Calculations on a substitutional Mg impurity at the Si site complexed with a substitutional Mg impurity at the Si site in α-quartz SiO2 (P3_221) (charge -2, atom: O with 1 O at 1.50 Å and 2 Mg at 1.99 to 2.03 Å, 1.7 Å from the defect) with r²SCAN ΔSCF (remark: such values missed their lab check) yield an O 1s BE shift due to initial-state effects, relative to the perfect lattice of -1.19 eV. With r²SCAN ΔSCF on r²SCAN+rVV10 geometries, we obtain for an O atom (bonded to C; one of 4 alike) of intact adsorbed Cr(CO)6 on unpassivated silicon (100) in the p(2×2) tilted-dimer structure (coverage = 0.85/nm2) (remark: not checked against measurements) an initial-state O 1s chemical shift referenced to C-bonded O in the free Cr(CO)6 molecule of 0.05 eV. With r²SCAN ΔSCF on r²SCAN+rVV10 geometries, we obtain for an O atom (bonded to C, and to Al of the surface; accepting an H bond from O) of intact adsorbed acetylacetone (enol) on bare α-Al2O3 (0001) substrate (coverage = 0.73/nm2) (remark: not checked against measurements; at best metastable, as a reacted form is lower) an initial-state part of the O 1s shift (relative to O bonded to C in gaseous Hacac) of 1.85 eV. Calculations on a surface O atom (bonded to Ga, and to C of the adsorbate; 0.3 Å below the adsorbate-free surface's top heavy atom) beside reacted CF2 (split into CF (on Ga and O) and F (on Ga and Zn)) on clean a-InGaZnO4 slab (coverage = 0.86/nm2) with r²SCAN ΔSCF on r²SCAN+rVV10 geometries (remark: its lab check passed, but had no case like this; one small patch, and a learned potential made the glass; other products may be lower) yield an initial-state O 1s chemical shift referenced to the substrate signal of 2.55 eV.